{"compound": "monoclinic ordered Sc₀.₁₂₅Al₀.₈₇₅N", "space_group": "Cm", "system": "iridium dopant on a scandium site, alloy with ordered site occupancies", "method": "DD-RSH-CAM", "remark": "spin-orbit coupling matters here, and is left out; less sure for a partly filled d or f shell", "(-/2-) CTL above the VBM [eV]": 5.01, "(-/2-) CTL below the CBM [eV]": 1.00}
{"compound": "cubic boron monoarsenide (BAs)", "space_group": "F4̄3m", "system": "As-site C at the 90° B-core Shockley partial, Burgers vector 1/6⟨112⟩, line along ⟨110⟩, glide plane (111), core structure: glide set, with the double-period reconstruction, one defect per 13.5 Å of line", "method": "r2SCAN meta-GGA", "dNN(C) at the dislocation core, q = -1 [Å]": 1.67, "Loewdin partial charge of the carbon atom at the dislocation core, for overall defect charge -1 [e]": -0.32, "lowest-energy site to core center distance (q = -1) [Å]": 5.3, "excess Voronoi volume of its most stable site in the clean dislocation core, for charge state -1 [%]": -4.8}
{"compound": "α-cristobalite SiO₂(101) with a single-silanol density of 4.9 nm⁻²", "system": "band of the bend of MoH bonded to three Cl and O (one mode per cell) at the reacting site after the step O-MoCl4* + SiH4 → O-MoHCl3* + SiH3Cl (earlier: MoCl5 binds at O-H and loses Cl as HCl), cell covering 1.6 square nanometres", "method": "DFT (PBEsol)", "remark": "not checked against measurements; the product may have lower forms", "absolute IR intensity A per cell (E-field perpendicular to the surface) [km/mol]": 0.0}
{"compound": "gas-phase reaction Hf(CH3)2Cp2 + Si(OH)(OSiH3)3 → Hf(CH3)2Cp(OH) + Si(OSiH3)3(cyclo[CHCHCHCHCH])", "system": "second reactant: a molecular model of a lone silanol; surface modeled: silica", "method": "PBE0-D3(BJ) on a saddle from the learned potential OrbMol-v2", "remark": "not checked against measurements; DFT didn't confirm this saddle", "electronic energy of the singlet transition state relative to the separated reactants [kJ/mol]": 123.6}
{"compound": "InGaZnO₄ (amorphous, quench rate = 270 K/ps)", "system": "Ga atom (bonded to 4 O and 1 H; to 4 O without the defect; 1.85 Å from the defect) at an O vacancy with one H 2.7 Å away (charge -1; as H on metal; the missing O was bonded to 1 In, 1 Ga and 1 Zn; the metals nearest to the vacant site are In at 1.3 Å, Ga at 1.6 Å, Zn at 2.7 Å, In at 3.1 Å and Ga at 3.4 Å)", "method": "r2SCAN meta-GGA", "remark": "not checked against measurements; a learned potential made the glass; metals trap two of the electrons, and in HSE06 such forms are almost never as stable as charge +1; without the cell's charged background, about 0.2 eV higher per unit of positive charge; with the core hole its sign may differ", "initial-state Ga 1s binding energy relative to the average for gallium in the defect-free film [eV]": 0.40, "Ga 1s binding energy shift without final-state effects, relative to the same atom in the absence of the defect [eV]": 0.02}
{"compound": "TiB2", "space_group": "P6/mmm", "system": "Cl trapped at a vacancy of B, Cl next to 3 B and 6 Ti", "method": "r2SCAN meta-GGA", "energy quantum of the softest of the three localised chlorine vibrations with the host held fixed [meV]": 35, "intermediate ħω of the three localized Cl modes in a rigid host lattice [meV]": 38, "energy of the highest of the three local vibrational modes of Cl in a frozen host lattice [meV]": 38}
{"compound": "IrH(PF₃)₄* dissociation into IrH(PF₃)₃* and PF₃* on Ir(111) with 5.6 preadsorbed CO per nm²", "system": "1.61 nm² of surface per periodic cell", "method": "harmonic transition-state theory on rev-vdW-DF2", "remark": "this method missed its lab check on clean surfaces' barriers; an adsorbed state may be short-lived; no saddle was found on the path", "log10 of the forward rate constant in s⁻¹ at 200 °C": 4.0, "log10 of the forward rate constant in s⁻¹ at 300 °C": 5.6, "log10 of the forward rate constant in s⁻¹ at 400 °C": 6.7}
{"compound": "ordered Hf₀.₅Zr₀.₅O₂", "space_group": "Pc", "system": "complex of a tungsten dopant on a hafnium site and a carbon dopant on an oxygen site, polar orthorhombic phase, Hf and Zr in alternate (001) planes, charge -2, at a 4-fold site of O, C1 symmetry, local vibrational mode: the only one, mainly a stretch of W-C", "method": "r2SCAN meta-GGA", "proportion of the vibrational mode's kinetic energy localised on the carbon of the defect": 0.90, "kinetic energy fraction of the mode localized on a W neighbor at 1.87 Å from the defect C": 0.03}
{"compound": "clean Mo(100) + 15.2 N/nm²", "system": "recoil ejection of N from the surface, outermost N atom with 3 N-Mo bonds to the surface, recoil along the outward surface normal, 0.79 nm² cell, 0 K", "method": "r2SCAN molecular dynamics", "remark": "not checked against measurements", "residual outward Ek of escaped N (est., E_recoil = 8.299 eV) [eV]": 0.16, "residual outward Ek of escaped N (est., E_recoil = 11.22 eV) [eV]": 3.25}
{"compound": "cubic ruthenium monosilicide (RuSi)", "space_group": "Pm3̄m", "system": "rhodium diffusing by the vacancy mechanism, substituting for Si, as a complex with a vacant Si site", "method": "optB86b-vdW on r2SCAN geometries", "remark": "the same calculation in r2SCAN missed its lab check; an upper bound", "activation energy of diffusion at a fixed vacancy concentration [eV]": 1.92}
{"compound": "wurtzite AlN", "space_group": "P63mc", "system": "Pd on Al's site, net spin 2 μB at charge -1 and 1 μB at charge -2", "method": "r2SCAN + one-dimensional multiphonon theory with HSE06 coupling", "remark": "from an extrapolated curve; other routes probably dominate; such values missed their lab check badly, and real capture can be far faster", "direct NMP electron capture cross section, 300 K, charge state -1 [cm²]": 2.7e-22}
{"compound": "aqueous oxalic acid attack breaking the Mo-O bond of MoO₂(OH)-OMoO₂OH (MoO₃ cluster model)", "system": "explicit solvation by 3 further H2O, 1 mol dm⁻³ etchant, mechanism in which the metal first coordinates the new ligand", "method": "ωB97M-V/SMD//B3LYP-D4", "remark": "this method missed its lab check; includes the metal's uptake of water; the metal may hold too few waters; forms with a further bridge, which can be much lower, were left out", "ΔE_elec of the reactant complex vs. separated reactants [kJ/mol]": -66.2, "electronic energy of TS1 (Mo–O bond formation) relative to the isolated reactants [kJ/mol]": -59.2, "electronic energy change from the separated reactants to the first intermediate (metal bearing a new group other than water, bond still intact) [kJ/mol]": -88.7, "IM2 electronic energy vs. isolated reactants (non-water ligand added to metal, target bond unbroken) [kJ/mol]": -121.9, "electronic energy of the third saddle point (Mo-O breaking) relative to the separated-reactant limit [kJ/mol]": -85.6, "electronic energy of the product complex relative to the isolated reactants [kJ/mol]": -87.4}
{"compound": "beta-gallia", "space_group": "C2/m", "system": "platinum dopant on a gallium site, charge 0, spin 1/2, on the Ga site with 6 O at a mean 2.00 Å, about C1 symmetry, nucleus: Ga with 6 O at 1.94 to 2.06 Å, 3.1 Å from the atom with the most spin", "method": "r2SCAN on HSE06 geometries", "remark": "the isotropic part lacks core polarization; in a test radical the isotropic part was over 25% off the all-electron value", "Fermi contact term for ⁶⁹Ga [MHz]": -15.8, "axial hyperfine coupling constant b of ⁶⁹Ga (with A∥ = a + 2b) [MHz]": 0.51}
{"compound": "wurtzite GaN", "space_group": "P63mc", "system": "Cd on Ga's site next to Zn on Ga's site, net spin 2 μB at charge 0 and 1 μB at charge -1", "method": "r2SCAN meta-GGA", "remark": "depends on the cell's size", "total mass-weighted distortion ΔQ (0/-1) [amu^½ Å]": 0.43, "largest shift in atomic position between the relaxed 0 and -1 charge states [Å]": 0.02}
{"compound": "a-GaZnO (Ga:Zn = 1:1)", "system": "Ga atom (bonded to 4 O; 3.85 Å from the defect) (the higher in coupling of 2 such) at an O vacancy holding two H (charge +2; as one H on metal and a hydroxyl; the missing O was bonded to 2 Ga and 1 Zn; nearest metals Zn at 1.7 Å, Ga at 1.8 Å, Ga at 3.0 Å, Ga at 3.1 Å and Ga at 3.6 Å)", "method": "LAK on r2SCAN geometries", "remark": "such values missed their lab check; a learned potential made the glass; includes a lasting rearrangement of the glass", "C_Q(⁷¹Ga) [MHz]": 10.7}
{"compound": "SiH₃N(CH₃)₂* → N(CH₃)₂* + SiH₃* on Nb-precovered, Si-terminated NbSi₂(101̄2) (16.9 Nb/nm²)", "system": "1.53 nm² of surface per periodic cell", "method": "harmonic transition-state theory on rev-vdW-DF2", "remark": "this method missed its lab check on clean surfaces' barriers; the surface itself rearranges; the layer rearranges into a lower form than its reference; an adsorbed state may be short-lived; it may split as it lands; counts from the reactant's rearranged layer; the layer is metastable; only an estimate, as no saddle converged; may be too fast, as any rise to the separated fragments isn't counted", "log10 of the forward rate constant in s⁻¹ at 200 °C": 12.8, "log10 of the forward rate constant in s⁻¹ at 300 °C": 12.8, "log10 of the forward rate constant in s⁻¹ at 400 °C": 12.8}